Calculated properties

| Formula | Space group | Theory | Result |
|---|---|---|---|
| B3N3H3F3 | R-3c | r²SCAN+rVV10 shifted to the HSE06 gap | refractive index at 589 nm (E ⊥ c) 1.57; index of refraction for c-polarized light (589 nm) 1.45 |
| Cs3NpO4(OH)2·3H2O | C2/c | r²SCAN shifted to the HSE06 gap + SOC | refractive index n at 6° from [100] (λ = 589 nm) 1.62; nb(589 nm) 1.71; refractive index n for 589 nm light polarised almost normal to the a–b plane 1.76 |
| AgPtO2 | C2/m | r²SCAN shifted to the HSE06 gap | nb(589 nm) 3.49; refractive index n for 589 nm light polarised almost normal to the a–b plane 3.49; refractive index n at 9° from [100] (λ = 589 nm) 4.90 |
| K2AgVCl6 | C2/m | r²SCAN+U+rVV10 shifted to the HSE06 gap | refractive index n at 25° from [100] (λ = 589 nm) 1.78; nb(589 nm) 1.82; refractive index n for 589 nm light polarised at 11° to the c axis 1.92 |
| AgIrS2 | P2/c | r²SCAN shifted to the HSE06 gap | nb(589 nm) 3.82; refractive index n for 589 nm light polarised at 11° to the c axis 3.94; refractive index n at 20° from [100] (λ = 589 nm) 4.16 |
| La3IO8 | Cmcm | r²SCAN shifted to the HSE06 gap | refractive index at 589 nm for light polarized along a 2.03; nb(589 nm) 2.02; index of refraction for c-polarized light (589 nm) 2.03 |
| K3Y2PuS6 | C2/m | r²SCAN+rVV10 shifted to the HSE06 gap | refractive index n for 589 nm light polarised almost normal to the a–b plane 2.04; refractive index n at 4° from [100] (λ = 589 nm) 2.20; nb(589 nm) 2.20 |
| FeTe | Cmme | r²SCAN+rVV10 shifted to the HSE06 gap | refractive index at 589 nm for light polarized along a 5.71; nb(589 nm) 4.20; index of refraction for c-polarized light (589 nm) 3.80 |
| CaHf(PO4)2 | Pnma | r²SCAN shifted to the HSE06 gap | refractive index at 589 nm for light polarized along a 1.73; nb(589 nm) 1.69; index of refraction for c-polarized light (589 nm) 1.71 |
| Mg3V2Si4O14 | C2/c | r²SCAN+U shifted to the HSE06 gap | n(589 nm) nearly ⊥ bc 1.71; nb(589 nm) 1.74; refractive index n for 589 nm light polarised at 4° to the c axis 1.86 |
| CuMg14NiO16 | Pmmm | r²SCAN+U shifted to the HSE06 gap | refractive index at 589 nm for light polarized along a 2.09; nb(589 nm) 1.74; index of refraction for c-polarized light (589 nm) 1.78 |
| Ag2PdGaF6 | P-1 | r²SCAN shifted to the HSE06 gap | real part of the refractive index at 589 nm with the electric field 38° off the b axis 1.83; refractive index n at 37° from [100] (λ = 589 nm) 1.88; refractive index n for 589 nm light polarised at 11° to the c axis 2.20 |
| Sr3Fe2O8 | R-3m | r²SCAN+U shifted to the HSE06 gap | refractive index at 589 nm (E ⊥ c) 2.13; index of refraction for c-polarized light (589 nm) 1.05 |
| Li3SrOsN3 | R-3 | r²SCAN shifted to the HSE06 gap | refractive index at 589 nm (E ⊥ c) 2.73; index of refraction for c-polarized light (589 nm) 2.75 |
| Tl2TaBr2Cl4 | C2/m | r²SCAN+rVV10 shifted to the HSE06 gap | refractive index n at 12° from [100] (λ = 589 nm) 2.04; refractive index n for 589 nm light polarised at 23° to the c axis 2.13; nb(589 nm) 2.13 |
| Sr2CaNpO6 | P21/c | r²SCAN shifted to the HSE06 gap | refractive index n for 589 nm light polarised at 15° to the c axis 1.94; nb(589 nm) 1.95; refractive index n at 20° from [100] (λ = 589 nm) 1.96 |
| CsNa2CrH6 | Pnnm | r²SCAN shifted to the HSE06 gap | refractive index at 589 nm for light polarized along a 1.81; nb(589 nm) 1.81; index of refraction for c-polarized light (589 nm) 1.80 |
| C15H11F3N2O2Pd | Cc | r²SCAN+rVV10 shifted to the HSE06 gap | nb(589 nm) 1.84; refractive index n for 589 nm light polarised at 3° to the c axis 1.84; n(589 nm) nearly ⊥ bc 1.95 |
| BaPbTeSe | P4/mmm | r²SCAN+rVV10 shifted to the HSE06 gap | refractive index at 589 nm (E ⊥ c) 5.87; index of refraction for c-polarized light (589 nm) 4.14 |
| K4InPu3O12 | I4/mmm | r²SCAN shifted to the HSE06 gap | refractive index at 589 nm (E ⊥ c) 2.88; index of refraction for c-polarized light (589 nm) 2.54 |
| SrMoON2 | Pmc21 | r²SCAN shifted to the HSE06 gap | refractive index at 589 nm for light polarized along a 4.70; nb(589 nm) 2.84; index of refraction for c-polarized light (589 nm) 2.64 |
| MnP2O7 | P-1 | r²SCAN+U shifted to the HSE06 gap | real part of the refractive index at 589 nm with the electric field 30° off the b axis 1.89; refractive index n for 589 nm light polarised at 53° to the c axis 1.98; refractive index n at 13° from [100] (λ = 589 nm) 1.99 |
| Bi2CuS3 | P-1 | r²SCAN+rVV10 shifted to the HSE06 gap | real part of the refractive index at 589 nm with the electric field 31° off the b axis 3.73; refractive index n at 47° from [100] (λ = 589 nm) 3.92; refractive index n for 589 nm light polarised at 35° to the c axis 4.47 |
| C16H20Cl2CuN4O10 | P-1 | r²SCAN+rVV10 shifted to the HSE06 gap | refractive index n for 589 nm light polarised at 42° to the c axis 1.59; refractive index n at 32° from [100] (λ = 589 nm) 1.75; real part of the refractive index at 589 nm with the electric field 33° off the b axis 1.80 |
| NaMnInCl4 | P21/m | r²SCAN+U+rVV10 shifted to the HSE06 gap | nb(589 nm) 1.86; refractive index at 589 nm for light polarized along a 1.90; refractive index at 589 nm normal to the ab plane 1.94 |
| KPdAsS4 | I4/mcm | r²SCAN+rVV10 shifted to the HSE06 gap | refractive index at 589 nm (E ⊥ c) 2.15; index of refraction for c-polarized light (589 nm) 2.73 |
| LiHgPuO5 | C2/c | r²SCAN shifted to the HSE06 gap | nb(589 nm) 2.31; refractive index n at 12° from [100] (λ = 589 nm) 2.37; refractive index n for 589 nm light polarised at 34° to the c axis 2.54 |
| C10H10N4O2 | P-1 | r²SCAN+rVV10 shifted to the HSE06 gap | refractive index n at 23° from [100] (λ = 589 nm) 1.55; refractive index n for 589 nm light polarised at 47° to the c axis 1.98; real part of the refractive index at 589 nm with the electric field 34° off the b axis 2.43 |
| C8H15Cl3N2O4 | P21 | r²SCAN+rVV10 shifted to the HSE06 gap | refractive index n at 44° from [100] (λ = 589 nm) 1.62; nb(589 nm) 1.65; refractive index n for 589 nm light polarised at 36° to the c axis 1.68 |
| Na2Sb2(C2O4)F6 | C2/c | r²SCAN shifted to the HSE06 gap | refractive index n for 589 nm light polarised at 44° to the c axis 1.55; refractive index n at 36° from [100] (λ = 589 nm) 1.70; nb(589 nm) 1.76 |
| SrRuO3 | P21/m | r²SCAN shifted to the HSE06 gap | refractive index n at 20° from [100] (λ = 589 nm) 2.18; nb(589 nm) 2.57; refractive index n for 589 nm light polarised at 32° to the c axis 2.60 |
| C7H5KOS | C2/c | r²SCAN+rVV10 shifted to the HSE06 gap | nb(589 nm) 1.72; refractive index n for 589 nm light polarised at 3° to the c axis 1.94; n(589 nm) nearly ⊥ bc 2.01 |